First-principles data

According to r2SCAN meta-GGA, the Bi atom at a Σ9 [1-10] asymmetric tilt boundary with (111)/(-1-15) boundary planes in fcc Cu (substituting on the most open Cu site, one solute atom per 1.00 nm²) (remark: this method missed its lab check) has an E_seg relative to a substitutional site in bulk Cu (negative if bound) of -1.01 eV.